| formula | symmetry | case | functional | remark | result |
|---|---|---|---|---|---|
| Fe7InP8O32 | P1, No. 1 | - | r²SCAN+U | - | rigidity modulus 12 GPa; elastic modulus 24 GPa |
| VCo15Ba16O48 | P-1, No. 2 | - | r²SCAN+U | - | rigidity modulus 25 GPa; elastic modulus 68 GPa |
| AlSc2H2 | I4/mmm, No. 139 | - | DFT (r2SCAN) | - | calculated E_gap 0.0 eV |
| NbTi7S24 | Cm, No. 8 | - | r²SCAN+rVV10 | the magnetic order is undecided | net spin moment 0.0 μ_B/atom |
| Heusler Ni2MnSn | Fm-3m | (331) surface | DFT (r2SCAN) | - | work function φ 4.2 eV |
| Ir7Ru3 | C2/m, No. 12 | - | DFT (r2SCAN) | - | bulk modulus K 368 GPa |
| W2TbCsO8 | C2/c, No. 15 | - | DFT (r2SCAN) | - | atomic volume 14 Å³ per atom |
| YGeSi | Cmcm | - | DFT (r2SCAN) | - | rigidity modulus 53 GPa; elastic modulus 131 GPa |